Calculated properties

| Compound | Case | Method | Remark | Result |
|---|---|---|---|---|
| α-cristobalite SiO2(101) slab with 4.9 Si-H terminations per nm² of surface | reaction HfCp(NMe2)3 → Hf(C5H5)(NMe2)2* + NMe2* (opening one of the surface's Si-O bonds; HfCp(NMe2)3 = (cyclopentadienyl)tris(dimethylamido)hafnium), 1.63 nm² cell, gas at 10 Pa | transition-state theory on optB88-vdW//r²SCAN+rVV10 | r2SCAN+rVV10 missed its lab check on sticking probabilities; a lower path may exist; with estimated vibrations | log10 of the net turnover frequency in s⁻¹ at 150 °C, neglecting competing reactions -29.1; log10 of the net turnover frequency in s⁻¹ at 250 °C, neglecting competing reactions -24.4; log10 of the net turnover frequency in s⁻¹ at 350 °C, neglecting competing reactions -21.2; log10 of the net turnover frequency in s⁻¹ at 450 °C, neglecting competing reactions -18.8 |
| amorphous HfO2 with 6.7 OH per nm² | reaction O-H* + HfCl4 → O-HfCl3* + HCl at a full inhibitor layer of methanethiol (bound by MeSH + OH* → CH3S* + H2O; 3.3 per nm²), less one molecule per cell,, 1.19 nm² cell, gas at 10 Pa | transition-state theory on optB88-vdW//r²SCAN+rVV10 | not checked against measurements; from a constrained structure, not a true saddle; one patch of a glass that a learned potential made; with estimated vibrations | log10 of the net turnover frequency in s⁻¹ at 150 °C, neglecting competing reactions 1.3; log10 of the net turnover frequency in s⁻¹ at 250 °C, neglecting competing reactions 3.4; log10 of the net turnover frequency in s⁻¹ at 350 °C, neglecting competing reactions 3.5 |
| bare W(110) | reaction Hf(OiPr)4 → C12H27HfO4* + H* (by C-H scission; Hf(OiPr)4 = tetraisopropoxohafnium) at a full inhibitor layer of butanethiol (bound by BuSH → C4H9S* + ½ H2; 6.1 per nm²), 1.48 nm² cell, gas at 10 Pa | transition-state theory on rev-vdW-DF2//r²SCAN+rVV10 | not checked against measurements; from a constrained structure, not a true saddle; the final products' energy is unknown; the inhibitors move aside, over an unknown barrier; with estimated vibrations | log10 of the net turnover frequency in s⁻¹ at 150 °C, neglecting competing reactions -55.3; log10 of the net turnover frequency in s⁻¹ at 250 °C, neglecting competing reactions -45.9; log10 of the net turnover frequency in s⁻¹ at 350 °C, neglecting competing reactions -39.6 |
| clean Ru(0001) surface | reaction CH3S* → CH3* + S* at a full inhibitor layer of methanethiol (bound by MeSH → CH3S* + ½ H2; 6.3 per nm²), 1.57 nm² cell | transition-state theory on rev-vdW-DF2//r²SCAN+rVV10 | r2SCAN+rVV10 missed its lab check on layers' densities and losses; the product can fall back, so it assumes a further step that takes 1 s; the products may lie far above their lowest places; with estimated vibrations | log10 of the net turnover frequency in s⁻¹ at 150 °C, neglecting competing reactions 0.4; log10 of the net turnover frequency in s⁻¹ at 350 °C, neglecting competing reactions 0.0; log10 of the net turnover frequency in s⁻¹ at 450 °C, neglecting competing reactions -0.1 |
| native oxide of Co metal (wurtzite CoO(0001) model, 5.7 bridging OH groups per nm²) | reaction Mo(C6H6)2 → C12H11Mo* + H* (by C-H scission), 1.40 nm² cell, gas at 10 Pa | transition-state theory on HSE06-D3(BJ)//r²SCAN+rVV10 | r2SCAN+rVV10 missed its lab check on sticking probabilities; a lower path may exist; a structure isn't fully relaxed; the product can fall back, so it assumes a further step that takes 1 s; with estimated vibrations | log10 of the net turnover frequency in s⁻¹ at 150 °C, neglecting competing reactions -27.4; log10 of the net turnover frequency in s⁻¹ at 250 °C, neglecting competing reactions -24.6; log10 of the net turnover frequency in s⁻¹ at 350 °C, neglecting competing reactions -22.7; log10 of the net turnover frequency in s⁻¹ at 450 °C, neglecting competing reactions -21.3 |
| clean Cu(111) surface | reaction Ru(chd)(CO)3 → RuC8H7O2* + H* + CO* (in which further bonds part too; Ru(chd)(CO)3 = tricarbonyl(1,3-cyclohexadiene)ruthenium), 0.88 nm² cell, gas at 10 Pa | transition-state theory on optB88-vdW//r²SCAN+rVV10 | r2SCAN+rVV10 missed its lab check on sticking probabilities; a lower, reacted state exists; assumes that the H is carried off; other bonds change too | log10 of the net turnover frequency in s⁻¹ at 250 °C, neglecting competing reactions -6.7; log10 of the net turnover frequency in s⁻¹ at 350 °C, neglecting competing reactions -5.9; log10 of the net turnover frequency in s⁻¹ at 450 °C, neglecting competing reactions -5.3 |
| bare TiN(100) | reaction NiCp2 → Ni(C5H5)* + C5H5* (NiCp2 = bis(cyclopentadienyl)nickel) at a full inhibitor layer of aniline (bound by aniline → C6H6N* + ½ H2; 4.5 per nm²), 1.78 nm² cell, gas at 10 Pa | transition-state theory on rev-vdW-DF2//r²SCAN+rVV10 | not checked against measurements; from a constrained structure, not a true saddle; its electronic state is in doubt; the final products' energy is unknown; with estimated vibrations | log10 of the net turnover frequency in s⁻¹ at 150 °C, neglecting competing reactions -89.8; log10 of the net turnover frequency in s⁻¹ at 250 °C, neglecting competing reactions -72.6; log10 of the net turnover frequency in s⁻¹ at 350 °C, neglecting competing reactions -60.9 |
| rutile SnO2(110) bearing 4.7 on-top (terminal) OH and 4.7 bridging OH per square nanometre | reaction O-H* + MoO2Cl2 → O-MoO2Cl* + HCl, 1.29 nm² cell, gas at 10 Pa | transition-state theory on HSE06-D3(BJ)//r²SCAN+rVV10 | r2SCAN+rVV10 missed its lab check on sticking probabilities; sensitive to the slab's thickness | log10 of the net turnover frequency in s⁻¹ at 150 °C, neglecting competing reactions 4.2; log10 of the net turnover frequency in s⁻¹ at 250 °C, neglecting competing reactions 3.8; log10 of the net turnover frequency in s⁻¹ at 350 °C, neglecting competing reactions 3.3; log10 of the net turnover frequency in s⁻¹ at 450 °C, neglecting competing reactions 2.9 |
| bare NiSi(010), in the setting Pnma, whose b is the shortest axis | reaction Hf(NMe2)4 → C8H23HfN4* + H* (by C-H scission; Hf(NMe2)4 = tetrakis(dimethylamido)hafnium) at a full inhibitor layer of butanethiol (bound by BuSH → C4H9S* + H*; 4.4 per nm²), less one molecule per cell,, 1.13 nm² cell, gas at 10 Pa | transition-state theory on rev-vdW-DF2//r²SCAN+rVV10 | not checked against measurements; a product has no bond to the surface, and might desorb; assumes that the H is carried off; crowded by its periodic images; the inhibitors move aside, over an unknown barrier; the reference layer relaxed to a lower form; the slab has a lower form; with estimated vibrations | log10 of the net turnover frequency in s⁻¹ at 150 °C, neglecting competing reactions -24.8; log10 of the net turnover frequency in s⁻¹ at 250 °C, neglecting competing reactions -21.7; log10 of the net turnover frequency in s⁻¹ at 350 °C, neglecting competing reactions -19.5 |
| amorphous Al2O3 with 7.2 OH/nm² | reaction C8H11O3Si* + H2 → C8H12O3Si + H* at a full inhibitor layer of trimethoxy(phenyl)silane (bound by SiPh(OMe)3 + H* → SiC8H11O2* + CH4O; 1.8 per nm²), 1.11 nm² cell, gas at 10 Pa | transition-state theory on rev-vdW-DF2//r²SCAN+rVV10 | r2SCAN+rVV10 missed its lab check on layers' densities and losses; crowded by its periodic images; one patch of a glass that a learned potential made; other bonds change too; the slab has a lower form; with estimated vibrations | log10 of the net turnover frequency in s⁻¹ at 150 °C, neglecting competing reactions -24.6; log10 of the net turnover frequency in s⁻¹ at 250 °C, neglecting competing reactions -18.1; log10 of the net turnover frequency in s⁻¹ at 350 °C, neglecting competing reactions -13.8; log10 of the net turnover frequency in s⁻¹ at 450 °C, neglecting competing reactions -10.8 |
| bare Pt(111) | reaction [C4H7O]* + MoO2Cl2 → Cl* + [C4H7O]MoO2Cl* at a full inhibitor layer of butanal (bound by butanal → C4H7O* + ½ H2; 5.4 per nm²), less one molecule per cell,, 1.67 nm² cell, gas at 10 Pa | transition-state theory on optB88-vdW//r²SCAN+rVV10 | not checked against measurements; from a constrained structure, not a true saddle; the product can fall back, so it assumes a further step that takes 1 s; the reference layer relaxed to a lower form; the top may be a constrained point on the way into the layer; with estimated vibrations | log10 of the net turnover frequency in s⁻¹ at 250 °C, neglecting competing reactions -15.1; log10 of the net turnover frequency in s⁻¹ at 400 °C, neglecting competing reactions -14.8; log10 of the net turnover frequency in s⁻¹ at 550 °C, neglecting competing reactions -14.5 |
| amorphous MoO3 with 4.1 OH per nm² (a model of molybdenum's native oxide) | reaction Ru(EtCp)2 → C14H17Ru* + H* (by C-H scission, and then H2O leaves to the gas; Ru(EtCp)2 = bis(ethylcyclopentadienyl)ruthenium) at a full inhibitor layer of 3-hexyne (bound by hexyne + H* → C6H11*; 2.7 per nm²), less one molecule per cell,, 1.46 nm² cell, gas at 10 Pa | transition-state theory on rev-vdW-DF2//r²SCAN+rVV10 | not checked against measurements; from a constrained structure, not a true saddle; its electronic state is in doubt; one patch of a glass that a learned potential made; with estimated vibrations | log10 of the net turnover frequency in s⁻¹ at 150 °C, neglecting competing reactions -8.6; log10 of the net turnover frequency in s⁻¹ at 250 °C, neglecting competing reactions -7.2; log10 of the net turnover frequency in s⁻¹ at 350 °C, neglecting competing reactions -6.2 |
| H/Si(100)-(2×1) at one H per dimer atom | reaction NiCp2 → NiC10H10* (in which the surface's Si-Si bond parts; NiCp2 = bis(cyclopentadienyl)nickel), 1.18 nm² cell, gas at 10 Pa | transition-state theory on rev-vdW-DF2//r²SCAN+rVV10 | this method missed its lab check on sticking probabilities; a spin crossing wasn't calculated; its electronic state is in doubt; with estimated vibrations | log10 of the net turnover frequency in s⁻¹ at 150 °C, neglecting competing reactions -13.2; log10 of the net turnover frequency in s⁻¹ at 250 °C, neglecting competing reactions -10.8; log10 of the net turnover frequency in s⁻¹ at 350 °C, neglecting competing reactions -9.1; log10 of the net turnover frequency in s⁻¹ at 450 °C, neglecting competing reactions -7.9 |
| clean Mo(110) surface | reaction MoO2Cl2 → MoO2Cl* + Cl* at a full inhibitor layer of pinacolborane (bound by HBpin → BC6H12O2* + ½ H2; 2.6 per nm²), less one molecule per cell,, 1.54 nm² cell, gas at 10 Pa | transition-state theory on optB88-vdW//r²SCAN+rVV10 | not checked against measurements; the product can fall back, so it assumes a further step that takes 1 s; with estimated vibrations | log10 of the net turnover frequency in s⁻¹ at 250 °C, neglecting competing reactions 0.1; log10 of the net turnover frequency in s⁻¹ at 400 °C, neglecting competing reactions 0.1; log10 of the net turnover frequency in s⁻¹ at 550 °C, neglecting competing reactions 0.1 |
| Cu2O(100) with 5.6 bridging OH per nm² (a model of copper's native oxide), carrying the product of O-H* + MoO2(acac)2 → O-MoO2(acac)* + Hacac | reaction MoO2(acac)* + H2 → MoHO2* + Hacac, 1.43 nm² cell, gas at 10 Pa | transition-state theory on HSE06-D3(BJ)//r²SCAN+rVV10 | not checked against measurements; the precursor's own reaction is doubtful | log10 of the net turnover frequency in s⁻¹ at 150 °C, neglecting competing reactions -10.8; log10 of the net turnover frequency in s⁻¹ at 250 °C, neglecting competing reactions -8.1; log10 of the net turnover frequency in s⁻¹ at 350 °C, neglecting competing reactions -6.4; log10 of the net turnover frequency in s⁻¹ at 450 °C, neglecting competing reactions -5.1 |
| hydroxylated monoclinic ZrO2(-111), with 4.5 bridging OH per nm², carrying the product of O-H* + Ru(PhEt)(Et-chd) → O-Ru(PhEt)(Et-chd·H)* | reaction Ru(PhEt)(Et-chd·H)* + H2 → RuH(PhEt)* + Et-chd·H2, 1.33 nm² cell, gas at 10 Pa | transition-state theory on HSE06-D3(BJ)//r²SCAN+rVV10 | not checked against measurements; a lower path may exist; its electronic state is in doubt; the saddle may be that of another motion; with estimated vibrations | log10 of the net turnover frequency in s⁻¹ at 150 °C, neglecting competing reactions -9.9; log10 of the net turnover frequency in s⁻¹ at 250 °C, neglecting competing reactions -7.0; log10 of the net turnover frequency in s⁻¹ at 350 °C, neglecting competing reactions -5.1; log10 of the net turnover frequency in s⁻¹ at 450 °C, neglecting competing reactions -3.7 |
| β-Si3N4(0001) with 6.0 OH and 6.0 NH per nm², carrying the product of Ru(chd)(CO)3 → Ru(chd)(CO)2* + CO | reaction Ru(chd)(CO)2* + H2 → Ru(chd)(CO)2(H2) (which leaves the surface), 1.50 nm² cell, gas at 10 Pa | transition-state theory on ωB97M-V//r²SCAN+rVV10 | not checked against measurements; the reference surface relaxed to a lower form; the slab has a lower form | log10 of the net turnover frequency in s⁻¹ at 150 °C, neglecting competing reactions -0.4; log10 of the net turnover frequency in s⁻¹ at 250 °C, neglecting competing reactions 0.5; log10 of the net turnover frequency in s⁻¹ at 350 °C, neglecting competing reactions 1.1; log10 of the net turnover frequency in s⁻¹ at 450 °C, neglecting competing reactions 1.6 |